Calculated properties

| crystal | system | method | remark | quadrupole coupling C_Q of ¹⁷O [MHz] |
|---|---|---|---|---|
| amorphous InGaZnO4 (a-InGaZnO4) | O atom (bonded to 2 Ga and 1 Zn; to 1 In, 2 Ga and 1 Zn without the defect; 3.20 Å from the defect) at an O vacancy (charge 0; the missing O was bonded to 1 In, 1 Ga and 2 Zn; nearest metals Ga at 1.8 Å, In at 2.3 Å, Zn at 2.5 Å, Zn at 2.5 Å and Zn at 3.2 Å) | LAK on r2SCAN geometries | such values missed their lab check; a learned potential made the glass | 3.64 |